First-principles data

[r2SCAN] hexagonal gallium(III) nitride, Mn–B complex (Mn_Ga–B_Ga), charge -1, C1 symmetry, local vibrational mode: the 7th highest of 7, in a phonon gap: vibration angle of the defect's B atom with respect to the c-axis = 62 deg
[r²SCAN+rVV10] amorphous SiO2 containing one OH for every six silicon atoms (simulated as Si36O75H6), reaction Si-O + H2S → Si-SH + H-O of one molecule with one Si-O bond, single 1.63 Å bond picked for low TS energy, attacked Si 4-fold coordinated by O, leaving O 2-fold coordinated by Si, bond angle at that O 136° (remark: barely checked against measurements; the glass is a bond-switching model; probably about 0.2 eV too low, to judge by coupled cluster on molecules): ETS (vs. free gas + empty glass) = 0.95 eV, energy barrier relative to the most stable pre-reaction complex at the bond = 1.38 eV
[transition-state theory on rev-vdW-DF2//r²SCAN+rVV10] clean aluminum (111) surface, reaction WCl4* → WCl3* + Cl* (further dissociation; following WCl5 → WCl4* + Cl*; the grafted W is bonded to four Al of the surface), A = 1.10 nm² per surface cell (remark: not checked against measurements; a lower path may exist; the saddle may be that of another motion): log k (base 10, s⁻¹), 100 °C = 6.2, log k (base 10, s⁻¹), 200 °C = 7.8, log k (base 10, s⁻¹), 300 °C = 8.8, log k (base 10, s⁻¹), 400 °C = 9.5
[r²SCAN+rVV10//rev-vdW-DF2] surface reaction ZrCl4* + AlH2* → AlH2Cl* + ZrCl3* on an Al-terminated (110) slab of D0_23 ZrAl3 (remark: this method puts whole depositions too far uphill): reaction energy with each species adsorbed separately = 0.34 eV